When BaCaTe2 (P4/mmm) is calculated with r²SCAN+D3(BJ), the static dielectric constant κ is 16.5.
When CaGeO3 perovskite (Pnma) (-2.25% biaxial strain in the (100) plane) is calculated with PBEsol, the softest optical mode frequency at q = 0 (negative if unstable) is 147.0 cm^-1, the ε_∞ (isotropic average) is 4.453 and the isotropically averaged refractive index n(λ → ∞) is 2.110.
When Sr2ZnAsBi (P21/m) is calculated with r2SCAN, the mean distance between the As site and its first-shell neighbors is 2.347 Å.
When Pb4CdS3Se2 (I4mm) is calculated with PBEsol, the enthalpy of formation is -0.53 eV per atom.
When Ba4P2ClBr (P2/m) is calculated with r2SCAN, the volume is 36.7 Å3/atom.
We ran optB86b-vdW+SOC on Ag3NiAl4 (P4/mmm) and found that its D(E) averaged from about 0.2 eV below to about 0.2 eV above E_F is 0.328 states/eV per atom.
We ran r2SCAN on TiMo2Ga9 (Fmmm) and found that its volume is 15.0 Å3/atom.
We ran HSE06 on ZrFe4Au (F-43m) and found that its volume is 14.8 Å3/atom.